{"compound": "gas-phase reaction MoOCl4 + NH3 → MoOCl3(NH2) + HCl", "method": "ωB97M-V", "remark": "not checked against measurements; the barrier from the reactants' complex may be much higher", "single-step enthalpy barrier at 298 K from separated reactants [kJ/mol]": 62.9, "one-step Gibbs free energy barrier at 298 K and 1 bar relative to the separated reactants [kJ/mol]": 107, "one-step Gibbs free energy barrier at 500 K and 1 bar relative to the separated reactants [kJ/mol]": 139, "one-step Gibbs free energy barrier at 700 K and 1 bar relative to the separated reactants [kJ/mol]": 170, "activation entropy at 298 K and 1 bar for a single step, relative to separated reactants [J/(mol K)]": -149}
{"compound": "P42/nmc tetragonal Hf0.5Zr0.5O2, Mg on 6.25% of cation sites, compensating O vacancies on 3.12% of O sites", "system": "stress-free, one quasi-random Hf15Zr15Mg2O62 cell", "method": "HSE06 on r2SCAN+rVV10 geometries", "remark": "not checked against measurements", "theoretical energy band gap (counting any defect levels) [eV]": 5.83}
{"compound": "bare silicon (100) with p(2×2) dimer buckling", "system": "one impact of a neutral 5 eV H atom, incident along the normal, on a line that passes 1.79 Å from Si at the top and 0.84 Å from Si 1.4 Å below the top, slab at 0 K, depths below the host's highest atom, negative above it", "method": "r2SCAN molecular dynamics", "remark": "one trajectory, not a mean", "instantaneous separation r between the projectile and its nearest neighbour at 104.1 fs [angstrom]": 2.71}
{"compound": "Si substituting for one Mo atom at a depth of 5.2 Å in Mo(111)", "method": "RPBE on rescaled rev-vdW-DF2 geometries", "remark": "the same calculation in rev-vdW-DF2 missed its lab check on pure metals", "E_sub (Si replacing Mo, solid Si and Mo as references) [eV]": -0.08}
{"compound": "reaction 1/4 TiSi2(s) + SiH3Cl(g) → 3/2 Si(s) + 1/4 TiCl4(g) + 3/2 H2(g)", "method": "rev-vdW-DF2", "remark": "this method missed its lab check, putting depositions too far uphill", "ΔE_elec of reaction [eV]": -0.28, "reaction free energy ΔG(T = 200 °C, pi = 1 bar for each gas) [eV]": -0.62, "reaction free energy ΔG(T = 300 °C, pi = 1 bar for each gas) [eV]": -0.68, "reaction free energy ΔG(T = 400 °C, pi = 1 bar for each gas) [eV]": -0.75}
{"compound": "amorphous SiO2 with 4.1 OH per nm²", "system": "reaction O-H* + MoOCl4 → O-MoOCl3* + HCl at a full inhibitor layer of acetic acid (bound by AcOH + OH* → C2H3O2* + H2O; 3.4 per nm²), 1.45 nm² cell, gas at 10 Pa", "method": "transition-state theory on HSE06-D3(BJ)//r2SCAN+rVV10", "remark": "not checked against measurements; an unconfirmed saddle; one patch of a glass that a learned potential made; the slab has a lower form; with estimated vibrations", "log10(k/s⁻¹) from the adsorbed state at 400 °C": -7.2}
{"compound": "pristine Pt(111)", "system": "Hf atom (in Cl3Hf; bonded to 3 Cl, and to 3 Pt of the surface) of the adsorbed product of the step HfCl4 → HfCl3* + Cl*, coverage 0.94 per nm²", "method": "r2SCAN ΔSCF on r2SCAN+rVV10 geometries", "remark": "not checked against measurements; the program warned about the relaxation's electronic state; the product may have lower forms; less sure for a transition metal in a compound", "hafnium 4f7/2 core-electron binding energy shift (ΔCEBE) from Hf bonded to 4 Cl in gaseous HfCl4, after addition of the work function of the surface without adsorbate [eV]": -2.86, "initial-state Hf 4f7/2 CLS vs Hf bonded to 4 Cl in HfCl4(g), after adding Φ of the adsorbate-free surface [eV]": -0.28, "relaxation contribution to the Hf 4f7/2 chemical shift relative to Hf bonded to 4 Cl in the free HfCl4 molecule, after addition of the adsorbate-free substrate's work function [eV]": -2.58}
{"compound": "amorphous indium gallium zinc oxide with an atomic ratio of In:Ga:Zn = 3:1:2", "system": "Zn atom (neighbours O at 1.92, 1.95, 1.96 and 2.00 Å; nearest metal Zn at 2.80 Å), defect-free, quenched sample 4", "method": "HSE06 ΔSCF on r2SCAN geometries", "remark": "not checked against measurements; a learned potential made the glass", "Zn 2p core-level shift (CLS) from the mean Zn binding energy in the pristine film [eV]": -0.11}
{"compound": "gaseous Si(O)Me2", "system": "name: dimethyloxosilicon", "method": "ωB97X-D3(BJ)", "Si–O separation [angstrom]": 1.519, "Si–C distance (center to ligand) [angstrom]": 1.856, "bond angle ∠(C–Si–C) [deg]": 112, "angle C-Si-O [deg]": 124}
{"compound": "otherwise H-covered 4H-SiC(0001)", "system": "reaction SiH2(g) + CH3* → CH2(SiH3)* (insertion in a surface bond) at a surface Si atom, a neighbouring Si bears H, 0.98 nm² cell", "method": "r2SCAN+rVV10", "remark": "not checked against measurements", "Ea from the adsorbed state [eV]": 0.72, "reverse barrier height Eb,rev [eV]": 2.90}
{"compound": "bare cubic TaN(100), distorted", "system": "C atom (bonded to 3 H and N; one of 2 alike) of intact adsorbed SiMe3(NMe2), coverage 0.65 per nm²", "method": "r2SCAN ΔSCF on r2SCAN+rVV10 geometries", "remark": "not checked against measurements; the thin slab distorts; the surface is metastable, as it has a lower form; the slab is probably too thin, so it may be 0.4 eV off; at best metastable, as a reacted form is lower; the hole is probably overscreened in this small cell", "shift in carbon 1s binding energy, after adding the work function of the surface without adsorbate, from that of C bonded to 3 H and one N in N,N-dimethyltrimethylsilylamine vapour [eV]": -0.89, "relaxation contribution to the C 1s XPS chemical shift (referenced to C with 3 H and one N as bonded neighbors in TMSDMA vapor, work function of the surface before adsorption added) [eV]": -2.25}
{"compound": "SiH2Cl adsorbed on Si-terminated C54-TiSi2(111)", "method": "rev-vdW-DF2", "remark": "this method missed its lab check", "formation energy referenced to gas-phase SiH4, HCl and H2 [eV]": -1.35}